Calculated properties

- BaMn2SnO6 (P4/mmm): DFT (LDA) calculated energy band gap 0.00 eV
- zirconium(IV) iodide (P2/c), +2.4% uniaxial strain along [100]: DFT (LDA) calculated energy band gap 1.60 eV
- ZB indium monophosphide, +1.2% shear strain between [110] and [001]: HSE06@PBE calculated energy band gap 1.04 eV; vs expt.: unstrained InP (sphalerite, F-43m): band gap 1.3 eV
- InAlO3 (Cc), -1.5% uniaxial strain along [010]: HSE06@PBE calculated energy band gap 3.83 eV
- YLuTa2O8 (P2): mBJ calculated energy band gap 5.29 eV
- niobium tungsten oxide NbWO4 (Cmmm), -2.4% uniaxial strain along [100], other dimensions held: DFT-r2SCAN calculated energy band gap 0.00 eV
- TaBi2SbO8 (Cmmm): DFT-PBEsol calculated energy band gap 0.34 eV
- ordered Ga0.5Al0.5N (R-3m), at 12 GPa: HSE06@PBE calculated energy band gap 4.03 eV
- selenium(I) bromide (Aea2), at 2 GPa: GW (G0W0@PBE) calculated energy band gap 1.32 eV
- lead zirconate titanate 50/50 (P4mm), -2% uniaxial strain along [110]: revPBE calculated energy band gap 1.63 eV
- germanium(II) sulfide (R3m), +0.75% biaxial strain in the (0001) plane: GW (G0W0@PBE) (remark: doubtful: the step to a band edge, which was taken from another method's bands, may not hold here) calculated energy band gap 0.22 eV; vs expt.: unstrained GeS (phase not stated): band gap 1.65 eV (direct)
- magnesium copper phosphide MgCuP (Pnma), +3% shear strain between [100] and [001]: DFT-r2SCAN calculated energy band gap 0.22 eV
- ordered NiCl1.5Br0.5 (C2/m), +1% biaxial strain in the (001) plane: rev-vdW-DF2 calculated energy band gap 0.53 eV
- ordered InSe0.75S0.25 (P3m1): PBE+D3(BJ) calculated energy band gap 0.52 eV
- Sc2GaAlN4 (P3m1), -3% biaxial strain in the (0001) plane: B3LYP calculated energy band gap 4.50 eV
- ZrMoS4 (P-6m2), -1.6% uniaxial strain along [0001]: DFT (LDA) calculated energy band gap 0.00 eV